DFT results

According to MACE-MPA-0 (machine-learned potential), α-quartz germanium(IV) oxide(0001) (9.6 Å film) has an E$_{surf}$ of 0.49 J m⁻².
At the DFT (PBE) level, the (100) surface of Sr2ZrSnO6 (space group I4/m) (5.8 Å film) shows an E$_{surf}$ of 0.91 J m⁻².
According to PET-OMat-S (machine-learned potential), the (11-20) surface of SiC2 (space group P-3m1) (8.7 Å film) has an E$_{surf}$ of 1.82 J m⁻².
According to DFT (r2SCAN), the (110) surface of Nb2Cr2CN (space group P4mm) (8.6 Å film) (remark: doubtful) has an E$_{surf}$ of 2.05 J m⁻².
According to DFT (PBE), orthorhombic IrCoNiCu(110) (space group Pmm2) (8.5 Å film) has an E$_{surf}$ of 1.87 J m⁻².
Experimentally, Ag (Fm-3m) has a mean surface energy of 1.13 J/m² (solid-vapor interface). According to EAM (force field), metallic silver(001) (4.1 Å film) has an E$_{surf}$ of 0.70 J m⁻².
At the TPSS level, the (11-20) surface of CdPbSTe (space group R3m) (8.4 Å film) (remark: doubtful: it includes the strain energy of another functional's geometry) shows an E$_{surf}$ of 0.20 J m⁻².
According to PET-OMAD-S (machine-learned potential), hexagonal zirconium(III) nitride(10$\bar{1}$0) (space group P6$_{3}$/mmc) (8.2 Å film) has an E$_{surf}$ of 2.14 J m⁻².
At the MACE-MPA-0 (machine-learned potential) level, monoclinic Sc$_{3}$Al$_{2}$N$_{5}$(100) (space group C2/m) (8.8 Å film) shows an E$_{surf}$ of 2.40 J m⁻².
According to DFT (PBE), L10 IrV(110) (5.8 Å film) (remark: doubtful: it includes the strain energy of another functional's geometry) has an E$_{surf}$ of 2.96 J m⁻².
At the MACE-MPA-0 (machine-learned potential) level, the (10-10) surface of Cu2InAlO4 (space group P-3m1) (5.3 Å film) shows an E$_{surf}$ of 0.56 J m⁻².
At the DFT (PBEsol) level, the (010) surface of Pb4SnSe5 (space group R-3m) (8.6 Å film) shows an E$_{surf}$ of 0.35 J m⁻².
At the DFT (PBEsol) level, the (100) surface of InBi (space group P4/nmm) (9.8 Å film) shows an E$_{surf}$ of 0.49 J m⁻².
As measured, Au (fcc, Fm-3m) has a mean surface energy of 1.4 J/m² (solid surface tension). According to PW91, the (110) surface of Au (space group Im-3m) (4.6 Å film) (remark: doubtful: it includes the strain energy of another functional's geometry) has an E$_{surf}$ of 0.68 J m⁻².
According to PET-OMAD-S (machine-learned potential), orthorhombic Nb$_{2}$CTe(100) (space group Imm2) (9.6 Å film) has an E$_{surf}$ of 1.01 J m⁻².
At the revPBE level, monoclinic AuIn$_{2}$Sn$_{2}$(001) (space group C2/m) (12.7 Å film) (remark: doubtful: it includes the strain energy of another functional's geometry) shows an E$_{surf}$ of 0.25 J m⁻².
At the EAM (force field) level, tetragonal PdAu(100) (space group P4/nmm) (4.3 Å film) shows an E$_{surf}$ of 1.47 J m⁻².
According to DFT (PBE), monoclinic hafnium zirconate(001) (space group P2$_{1}$/c) (10.7 Å film) (remark: doubtful: it includes the strain energy of another functional's geometry) has an E$_{surf}$ of 1.32 J m⁻².
According to PET-OMAD-S (machine-learned potential), orthorhombic VWN$_{2}$(100) (space group Imm2) (9.8 Å film) has an E$_{surf}$ of 2.87 J m⁻².
At the PET-OMAD-S (machine-learned potential) level, orthorhombic TiAl$_{2}$(100) (space group Cmmm) (7.8 Å film) shows an E$_{surf}$ of 1.84 J m⁻².
According to SevenNet-l3i5 (machine-learned potential), orthorhombic PdNiSi$_{2}$(010) (space group Pmc2$_{1}$) (11.7 Å film) has an E$_{surf}$ of 1.83 J m⁻².
According to PET-OMAD-S (machine-learned potential), cubic SrMg(110) (space group Pm$\bar{3}$m) (8.9 Å film) has an E$_{surf}$ of 0.41 J m⁻².
According to DFT (r2SCAN), orthorhombic Cd$_{5}$SSe$_{4}$(100) (space group Imm2) (8.7 Å film) has an E$_{surf}$ of 0.37 J m⁻².
According to PBE+D3(BJ), the (10-10) surface of Al2InN3 (space group P-3m1) (5.2 Å film) (remark: doubtful: it includes the strain energy of another functional's geometry) has an E$_{surf}$ of 3.17 J m⁻².
According to DFT (PBEsol), the (11-20) surface of CoCuSi4 (space group R-3m) (3.9 Å film) (remark: doubtful: it includes the strain energy of another functional's geometry) has an E$_{surf}$ of 1.54 J m⁻².
At the DFT (PBE) level, the (001) surface of NiSb2 (space group Pnnm) (5.8 Å film) shows an E$_{surf}$ of 0.86 J m⁻².
At the DFT (PBEsol) level, rhombohedral InAlPAs(11$\bar{2}$0) (space group R3m) (8.1 Å film) shows an E$_{surf}$ of 0.64 J m⁻².
At the DFT (PBEsol) level, WC-type molybdenum monocarbide(11$\bar{2}$0) (8.7 Å film) shows an E$_{surf}$ of 3.75 J m⁻².
According to DFT (PBEsol), Heusler Ni$_{2}$MnSn(110) (8.4 Å film) has an E$_{surf}$ of 1.48 J m⁻².
At the DFT (PBEsol) level, tetragonal TiNb(110) (space group I4$_{1}$/amd) (9.1 Å film) shows an E$_{surf}$ of 2.07 J m⁻².
According to PBE+D3(BJ), orthorhombic CsNa$_{2}$BO$_{3}$(100) (space group Pmmn) (5.9 Å film) (remark: doubtful: it includes the strain energy of another functional's geometry) has an E$_{surf}$ of 0.58 J m⁻².
According to DFT (r2SCAN), α-PbO2-type tin(IV) oxide(001) (space group Pbcn) (10.5 Å film) has an E$_{surf}$ of 1.74 J m⁻².